Sc$_{2}$YAs$_{3}$ (space group Immm, no. 71) by r²SCAN => electronic DOS at the Fermi energy 0.099 per eV per atom
Pd$_{2}$NbTa (space group P4/mmm, no. 123) by r²SCAN (remark: metallic, and in good metals electrons carry most of the heat) => κ$_{el}$ at 300 K from the Wiedemann–Franz relation 46 W m⁻¹ K⁻¹, B/G 2.93, longitudinal sound velocity 4.97 km/s, v$_{t}$ 2.40 km/s, average sound velocity 2.70 km/s, T$_{Debye}$ 319 K, glass limit of κ$_{lat}$ 0.85 W m⁻¹ K⁻¹
BiSn$_{2}$Mg$_{2}$ (space group P2$_{1}$/m, no. 11) by r2SCAN+rVV10 => average Bader charge of Mg 1.49 e, average Bader charge of Sn -1.05 e, average Bader charge of Bi -0.87 e
ZnCu$_{3}$Cs$_{2}$F$_{12}$ (space group R$\bar{3}$m, no. 166) by r²SCAN => distance between the nearest copper and fluorine atoms 1.88 angstrom, distance between the nearest zinc and fluorine atoms 2.01 angstrom, distance between the nearest cesium and fluorine atoms 3.11 angstrom